We ran DFT-r2SCAN on H interstitial in 2:1:2 (In:Ga:Zn) amorphous In-Ga-Zn oxide (161-atom sample no. 7) (remark: a learned potential made the glass; not checked against measurements; the RPA puts such levels lower in energy) and found that its transition level below conduction band (+1/-1, between each charge's most stable site, counting only the hydride at -1) is -1.20 eV.

When an O atom (bonded to 2 In and 2 Ga; 2.49 Å from the defect) at an O vacancy holding one H (charge -1; as H on metal; the missing O was bonded to 2 Ga and 1 Zn; nearest metals Ga at 1.7 Å, Ga at 1.9 Å, Zn at 2.4 Å, Ga at 2.6 Å and Ga at 3.7 Å) in a-InGaZnO (In:Ga:Zn = 2:1:1) is calculated with DFT-r2SCAN (remark: such values missed their lab check; a learned potential made the glass; the structure isn't a minimum in HSE06; metals trap two of the electrons, and in HSE06 such forms are almost never as stable as charge +1), the quadrupole coupling C_Q of ¹⁷O is 1.89 MHz and the field-gradient asymmetry η is 0.78.

When a substitutional barium impurity at the germanium site in alpha-germanium telluride in #160 is calculated with DFT-HSE06, the distance from the Ba atom to its nearest neighbour, Te (charge 0) is 3.25 Å and the displacement of the Ba atom from the lattice site (charge 0) is 0.29 Å.

When H2 adsorbed on amorphous SiO2 with 4.1 OH per nm², carrying the product of O-H* + MoOF4 → O-MoOF3* + HF (1.45 nm² cell) is calculated with ωB97M-V//r²SCAN+rVV10 (remark: not checked against measurements; one patch of a glass that a learned potential made; the slab has a lower form), the molecular adsorption energy (negative if bound) is -0.11 eV.

When an O atom (bonded to C, and to Ta of the surface; accepting an H bond from O) of intact adsorbed hexafluoroacetylacetone (enol) on adsorbate-free cubic-phase TaN(100) with structural distortion (coverage 0.65 per nm²) is calculated with PBEsol ΔSCF on r²SCAN+rVV10 geometries (remark: not checked against measurements; the thin slab distorts; the surface is metastable, as it has a lower form; the slab is probably too thin, so it may be 0.4 eV off), the core-level O 1s binding-energy shift (relative to O bonded to C in gaseous Hhfac, after adding the adsorbate-free surface's work function) is -3.43 eV.

When L12 Au₃Cu is calculated with DFT-PBEsol (remark: not checked against measurements), the squared Drude plasma energy is 48.3 eV².

We ran transition-state theory on ωB97M(2)//PBE0-D3(BJ) with Lindemann falloff on the gas-phase reaction CH2F2 → CHF + HF (remark: the same calculation in ωB97M-V missed its lab check on main-group rates; the saddle lies below the separated products) and found that its log10 of the rate constant in s⁻¹ (300 °C, in 100 Pa of N2) is -17.1.

We ran ωB97M-V//ωB97X-D3(BJ) on the gas-phase dissociation ScCl2(NHMe)⁻ → ScCl2 + NHMe⁻ (remark: not checked against measurements; unsure, as CCSD(T) disagrees) and found that its dissociation energy at 0 K is 4.76 eV.

When SiMe3Cl adsorbed on Si(110), with one H on each top Si atom (coverage 0.80 per nm², intact) is calculated with HSE06-D3//r²SCAN+rVV10 (remark: not checked against measurements), the adsorption energy (negative if bound) is -0.40 eV.

We ran r²SCAN + T-matrix and Boltzmann transport on P on O's site in wurtzite ZnO in P63mc (neutral, 1 unpaired electron, 1e20 defects/cm³) (remark: this method missed its lab check; leaves out scattering by the defect's spin or reorientation; the change in the bonds probably reaches beyond the atoms calculated) and found that its mean phonon-defect scattering rate from the mass change alone (1.5 THz) is 0.044 ns⁻¹, its mean phonon-defect scattering rate from the mass change alone (2 THz) is 0.15 ns⁻¹, its mean phonon-defect scattering rate from the mass change alone (3 THz) is 1.1 ns⁻¹ and its mean phonon-defect scattering rate from the mass change alone (4 THz) is 0.86 ns⁻¹.

We ran RPBE on r²SCAN geometries on Ta on Ti's site in TiN in Fm-3m (remark: not checked against measurements) and found that its solution energy (against bulk Ta and bulk Ti) is 1.47 eV.

We ran transition-state theory on ωB97M-V//r²SCAN+rVV10 on the reaction H2O(g) → OH* + H* (dissociative adsorption; OH goes to the Ga atom and H to the N atom) at two bonded surface atoms (bare Ga and bare N) on bare GaN(112̄0) surface (1.14 nm² cell) (remark: r2SCAN+rVV10 missed its lab check on barriers) and found that its log10 of the rate of crossing the barrier in s⁻¹ (from the gas at 1 Torr, per free site, 700 °C) is 4.1, its log10 of the rate of crossing the barrier in s⁻¹ (from the gas at 1 Torr, per free site, 900 °C) is 3.8, its log10 of the rate of crossing the barrier in s⁻¹ (from the gas at 1 Torr, per free site, 1100 °C) is 3.7, its log10 of the rate constant of crossing the barrier in s⁻¹ (from the adsorbed state, 700 °C) is 7.8, its log10 of the rate constant of crossing the barrier in s⁻¹ (from the adsorbed state, 900 °C) is 8.8 and its log10 of the rate constant of crossing the barrier in s⁻¹ (from the adsorbed state, 1100 °C) is 9.5.

We ran transition-state theory on rev-vdW-DF2//r²SCAN+rVV10 on the reaction GaMe3 → GaMe2* + Me* (GaMe3 = trimethylgallium) at a full inhibitor layer of aniline (bound by aniline → C6H6N* + ½ H2; 2.6 per nm²) on clean Mo(110) (1.54 nm² cell, gas at 10 Pa) (remark: not checked against measurements; an unconfirmed saddle; its electronic state is in doubt; the inhibitors move aside, over an unknown barrier; the product can fall back, so it assumes a further step that takes 1 s; with estimated vibrations) and found that its log10 of the net rate per site in s⁻¹, ignoring competing reactions (150 °C) is -20.9, its log10 of the net rate per site in s⁻¹, ignoring competing reactions (250 °C) is -19.6 and its log10 of the net rate per site in s⁻¹, ignoring competing reactions (350 °C) is -18.7.

We ran scalar-relativistic Hartree-Fock on an isolated neutral Se–In atom pair (lowest electronic state found, head-on collision, by centre-of-mass energy) (remark: not checked against measurements) and found that its distance of closest approach (at 1 eV) is 1.958 Å, its distance of closest approach (at 3 eV) is 1.854 Å, its distance of closest approach (at 10 eV) is 1.661 Å, its distance of closest approach (at 30 eV) is 1.423 Å, its distance of closest approach (at 100 eV) is 1.141 Å and its distance of closest approach (at 300 eV) is 0.906 Å.

We ran transition-state theory on rev-vdW-DF2//r²SCAN+rVV10 on the reaction [C2H5O]* + MoCl5 → Cl* + [C2H5O]MoCl4 at a full inhibitor layer of ethanol (bound by EtOH + OH* → C2H5O* + H2O; 5.6 per nm²), less one molecule per cell, on Cu₂O(100) with 5.6 bridging OH/nm² (model of native copper oxide) (1.43 nm² cell, gas at 10 Pa) (remark: not checked against measurements; from a constrained structure, not a true saddle; in the adsorbed product the ligand only bridges to the surface; other bonds change too; with estimated vibrations) and found that its log10 of the reverse rate constant in s⁻¹ (400 °C) is 6.8.

When an isolated neutral Al–Ti atom pair (lowest electronic state found, spin-unrestricted) is calculated with scalar-relativistic Hartree-Fock (remark: unlike r2SCAN's), the net number of unpaired spins (0.8 Å apart) is 5, the net number of unpaired spins (1.1 Å apart) is 5 and the net number of unpaired spins (1.6 Å apart) is 5.